{"formula": "N(CH3)3_ads → CH3N(CH2)CH3_ads + H_ads on aluminum-terminated Al3Ti(110)", "xc": "optB88-vdW//rev-vdW-DF2", "remark": "not checked against measurements", "reaction energy (each species adsorbed separately) [eV]": 0.28}
{"formula": "IGZO", "sg": "#10", "case": "pair made of a Sn dopant on an In site and a Zn antisite on the Ga site, Ga and Zn ordered in rows, charge +1, spin 1/2, on the In site with 6 O at a mean 2.19 Å, about Cs symmetry, nucleus: Zn with 5 O at 1.96 to 2.19 Å, 2.07 Å from the atom with the most spin, mean of 2 alike", "xc": "HSE06", "remark": "the isotropic part lacks core polarization", "isotropic ⁶⁷Zn hyperfine coupling a [MHz]": -11.5, "axial ⁶⁷Zn hyperfine coupling b (A∥ = a + 2b) [MHz]": -0.58}
{"formula": "otherwise bare Si(001)-(2×1)", "case": "reaction SiH2Cl* → SiH2* + Cl* (decomposition of an adsorbed fragment; the group's Cl moves to a surface Si atom that is two bonds from its site, and its Si atom bonds to a surface Si atom that is bonded to its site) at neighbouring atoms of two dimers in one row (Si-SiH2Cl and Si-Cl), 2.36 nm² cell", "xc": "r2SCAN+rVV10", "remark": "not checked against measurements; its electronic state is in doubt", "reaction energy [eV]": -0.80}
{"formula": "half-monolayer (2×1) phase of O in triply coordinated sites on Mo(110)", "case": "C atom (bonded to 3 H and Al; one of 2 alike) of intact adsorbed AlMe2(OiPr), coverage 0.89 per nm²", "xc": "RPBE ΔSCF on r2SCAN+rVV10 geometries", "remark": "its lab check passed, but had no case like this; at best metastable, as a reacted form is lower; the hole is probably overscreened in this small cell", "core-level C 1s binding energy (from the Fermi level, calibrated to one measured line) [eV]": 283.47}
{"formula": "the gas-phase dissociative electron attachment e⁻ + TiCpH3 → TiCpH2⁻ + H", "xc": "r2SCAN-D4//ωB97X-D3(BJ)", "remark": "not checked against measurements", "thermochemical threshold energy at 0 K [eV]": 1.50}
{"formula": "β-Si3N4(0001) with 6.0 × 10¹⁴ NH2/cm² and 6.0 × 10¹⁴ NH/cm²", "case": "etch step (*N)2(*NH)ZrF + HF(g) + H2O(g) → (*N)2ZrF2···*NH2 + H2O(g) (HF adding across the Zr-N back bond (to *NH), with H2O as the proton's relay; Zr in place of the reacting Si atom; the site also has a dative bond to *NH), 1.50 nm² cell", "xc": "r2SCAN+rVV10", "length of the new Zr-F bond in the product [Å]": 2.01, "length of the new N-H bond in the product [Å]": 1.03}
{"formula": "α-cristobalite SiO2(101) with 4.9 single silanols per nm²", "case": "reaction Hf-O-H* + GaMe3 → Hf-O-GaMe2* + CH4 (next cycle's ligand exchange; following O-H* + HfCl4 → O-HfCl3* + HCl and then O-HfCl3* + H2O → O-HfCl2(OH)* + HCl and then O-HfCl2(OH)* + H2O → O-HfCl(OH)2* + HCl and then O-HfCl(OH)2* + H2O → O-Hf(OH)3* + HCl; the grafted Hf is bonded to one O and one OH of the surface), 1.63 nm² cell", "xc": "r2SCAN+rVV10", "H-C distance at the transition state (a bond that the reaction forms) [Å]": 1.45, "Ga-O distance at the transition state (a bond that the reaction forms) [Å]": 2.08, "O-H distance at the transition state (a bond that the reaction breaks) [Å]": 1.20, "Ga-C distance at the transition state (a bond that the reaction breaks) [Å]": 2.18, "lower bound on the transition state's imaginary frequency [cm-1]": 1213}
{"formula": "clean Si(001)-2x1", "case": "reaction GeH4(g) → GeH3* + H* (dissociative adsorption) at neighbouring atoms of two dimers in one row (bare Ge and bare Ge), 2.36 nm² cell", "xc": "RPBE//r2SCAN+rVV10", "remark": "r2SCAN+rVV10 missed its lab check on barriers; a state with two lone dangling bonds may have a lower, spin-polarized form", "activation barrier (from the adsorbed state) [eV]": 0.56, "transition-state energy (relative to the separated reactants) [eV]": 0.64, "reverse barrier [eV]": 1.42, "overall barrier (largest rise from any state to a later one) [eV]": 0.64}